Simulation summary

compound & symmetry & system & theory & remark & highest optical phonon frequency at Γ [1/cm] \\
\hline
K2NaLiZn2Se4 & C222 & - & PET-OMAD-S (machine-learned potential) & without LO-TO splitting & 395 \\
ZrPt5Sb & P4/mmm & - & DFT-HSE06 & without LO-TO splitting & 216 \\
CaNbSbO6 & Cm, No. 8 & - & DFT-r2SCAN & without LO-TO splitting & 854 \\
BaPdSnSi2 & I4mm, No. 107 & - & DFT-r2SCAN & without LO-TO splitting & 279 \\
isoferroplatinum (FePt3) & - & +3% [110] uniaxial strain & MEAM (force field) & not the ground state; without LO-TO splitting & 216 \\
Mo2RhCo & Pmmm, No. 47 & - & DFT-PBEsol & without LO-TO splitting & 243 \\
MoTiSiGe3 & C2 & - & DFT-PBEsol & without LO-TO splitting & 345 \\
Hf3B4 & Immm, No. 71 & - & DFT-r2SCAN & without LO-TO splitting & 733 \\
Ti2Mo2Ru & I4/mmm & - & DFT-r2SCAN & without LO-TO splitting & 338 \\
ilmenite-type zinc metasilicate & - & - & DFT-r2SCAN & without LO-TO splitting & 794 \\
D019 Ni3Sn & - & -1.2% [1-100] uniaxial strain & DFT-r2SCAN & without LO-TO splitting & 270 \\
CoPdB2 & Amm2 & - & DFT-PBEsol & without LO-TO splitting & 743 \\
MgCN2 & R-3m & - & DFT-r2SCAN & without LO-TO splitting & 2141 \\
ordered PbGeS0.5Te1.5 & R3m, No. 160 & +3.6% (0001) biaxial strain, out-of-plane dimension fixed & DFT-HSE06 & without LO-TO splitting & 190 \\
Ba2AuCu & Fm-3m, No. 225 & in the Ca2AuCu lattice & DFT-PBEsol & without LO-TO splitting & 144 \\
ordered Mg0.4Cd0.2Hg0.2Zn0.2Te & Cm, No. 8 & - & SevenNet-l3i5 (machine-learned potential) & without LO-TO splitting & 233 \\
TaMoGe2Si2 & Amm2, No. 38 & - & DFT-HSE06 & without LO-TO splitting & 347 \\
WTeO6 & R-3 & - & DFT (LDA) & without LO-TO splitting & 959 \\
La2H2ClI3 & P3m1, No. 156 & - & HSE06+D3 & without LO-TO splitting & 951 \\
CrB-type YGe & Cmcm & +1.6% biaxial strain in the (001) plane, other dimensions held & DFT-r2SCAN & without LO-TO splitting & 199 \\
FrAuS & Cmcm, No. 63 & - & DFT-PBEsol & without LO-TO splitting & 350 \\
TiV2Ru & F-43m, No. 216 & at p = 9 GPa & DFT-r2SCAN & without LO-TO splitting & 303 \\
Ge3Ga3Sb3SeS2 & P31m, No. 157 & -2% [11-20] uniaxial strain & HSE06+D3(BJ) & without LO-TO splitting & 317 \\
VMo2 & C2/m, No. 12 & - & DFT-PBEsol & without LO-TO splitting & 283 \\
FeGa2Te4 & P-42m, No. 111 & - & DFT-r2SCAN & not the ground state; without LO-TO splitting & 227 \\
CaGa2Te4 & P-42m, No. 111 & - & PET-OMat-S (machine-learned potential) & without LO-TO splitting & 223 \\
Li3Tl & Fm-3m, No. 225 & (111) biaxial strain, ε = +0.5% & DFT-r2SCAN & without LO-TO splitting & 349 \\
Ca2Zn2SiGa & P-6m2 & - & PET-OMAD-S (machine-learned potential) & without LO-TO splitting & 297 \\
FeRu3Al4 & P4/mmm, No. 123 & - & DFT-HSE06 & without LO-TO splitting & 392 \\
osmium tetraphosphide & C2221, No. 20 & in the FeP4 lattice & DFT-r2SCAN & without LO-TO splitting & 622 \\
Mg2CuAlSe4 & I-42m, No. 121 & (100) biaxial strain, ε = -3% & PET-OMAD-S (machine-learned potential) & without LO-TO splitting & 352 \\
anti-CdI2-type dititanium oxide & - & -1% [1-100] uniaxial strain & GFN1-xTB (tight binding) & without LO-TO splitting & 344 \\